With HSE06 on r2SCAN geometries, we obtain for a Ga atom (bonded to 5 O; 3.76 Å from the defect) at an O vacancy (charge +2; the missing O was bonded to 2 Ga and 1 Zn; nearest metals Ga at 2.0 Å, Ga at 2.3 Å, Ga at 2.6 Å, Zn at 2.7 Å and In at 3.4 Å) in amorphous indium gallium zinc oxide with an atomic ratio of In:Ga:Zn = 1:4:1 (remark: such values missed their lab check; a learned potential made the glass; includes a lasting rearrangement of the glass) a ⁷¹Ga QCC (C_Q) of 10.4 MHz.